DFT results

[HISS] near-interface Ga dangling bond with three N back-bonds at SiO2/GaN(1-100), 0.7 angstroms inside the GaN from interface 2 (remark: one site in one model; the same calculation in HSE06 failed its lab check on Si and SiC): effective U for charge state 0 = 1.01 eV
[r2SCAN+rVV10//rev-vdW-DF2] PtSi(s) growth from Pt(PF3)4 and SiH4 vapors with 4 PF3 and 2 H2 as gaseous by-products per formula unit (remark: this method missed its lab check, putting depositions too far uphill): electronic contribution to the reaction energy = 0.96 eV, ΔG at 200 °C with each gas at 1 bar = -2.10 eV, ΔG at 300 °C with each gas at 1 bar = -2.68 eV, ΔG at 400 °C with each gas at 1 bar = -3.24 eV
[transition-state theory on optB88-vdW//r2SCAN+rVV10] amorphous TiO2 with 4.1 OH per 100 Å² of surface, reaction HfCp(NMe2)3 → Hf(C5H5)(NMe2)2* + NMe2* (HfCp(NMe2)3 = (cyclopentadienyl)tris(dimethylamido)hafnium), supercell area 1.46 nm², p_gas = 10 Pa (remark: r2SCAN+rVV10 missed its lab check on sticking probabilities; a higher saddle may lie on the way; one patch of a glass that a learned potential made; the adsorbed molecule has a nearly broken bond; with estimated vibrations): log10 of the rate constant from the adsorbed state in s⁻¹ at 250 °C = 12.0
[rev-vdW-DF2] *Al(CH3CH(CH2)CH3)2Cl → *Al(CH3CH(CH2)CH3)2 + *Cl on Al3Sc(111) (Al/Sc termination) (remark: this method missed its lab check; no saddle, as the path falls straight to the products): top of the proposed energy profile, referenced to the adsorbed reactant = 0.16 eV, energy of the highest point on the proposed path relative to the gas-phase reactant = -1.75 eV
[B3LYP-D4/C-PCM with no outer waters] aqueous-phase [Ru(C3H3NS)(H2O)5]3+, octahedral, doublet, ligand bound by 1 ring N; ligand, in any protonation state: thiazole: length of the O–H bond to the most positive H atom = 0.975 angstrom, vibrational zero-point energy = 492.2 kJ/mol, coordination number of the Ru center = 6
[transition-state theory on rev-vdW-DF2//r2SCAN+rVV10] amorphous Si3N4 with 4.3 NH2 and 4.3 NH per nm², Mo(CO)6 adsorbed on a full inhibitor layer of butanoic acid (bound by nPrCOOH + NH2* → C4H7O2* + NH3; 4.3 per nm²), less one molecule per cell,, 1.16 nm² cell (remark: not checked against measurements; one patch of a glass that a learned potential made; the slab has a lower form; with estimated vibrations): activation energy for molecular desorption from the Arrhenius equation at 250 °C = 0.42 eV, lg(k_des/s⁻¹), molecular desorption, T = 150 °C = 11.4, lg(k_des/s⁻¹), molecular desorption, T = 250 °C = 12.3, lg(k_des/s⁻¹), molecular desorption, T = 350 °C = 13.0
[dielectric-dependent range-separated hybrid r2SCAN] free-standing single layer of 1T-SnSe2 with one adsorbed bismuth atom (remark: a shallow level, mostly set by the cell's size; depends on the cell's size; such values missed their lab check): (+/0) donor level above the valence band = 1.61 eV, (+/0) donor level below the conduction band = 0.75 eV, charge-state transition energy E(+1/0) on the absolute vacuum scale = -5.44 eV
[r2SCAN+rVV10] bare (111) face of copper, reaction Hf(NMe2)4 → C8H23HfN4* + H* (by C-H scission; Hf(NMe2)4 = tetrakis(dimethylamido)hafnium) at a full inhibitor layer of 3-hexyne (bound by hexyne → C6H9* + ½ H2; 2.7 per nm²), less one molecule per cell,, 1.48 nm² of surface per supercell (remark: an unconfirmed saddle; the inhibitors move aside, over an unknown barrier): Bader charge of the reacting Cu atom at the transition state = 0.08 e, Bader charge of the reacting C atom at the transition state = 0.54 e, Bader charge of the reacting H atom at the transition state = -0.27 e